Computed values

lithium cyanate (space group R3m), compare: mixture / BEEF-vdW against the same mixture / ΔE vs. competing-phase mixture (BEEF-vdW): 107 meV atom⁻¹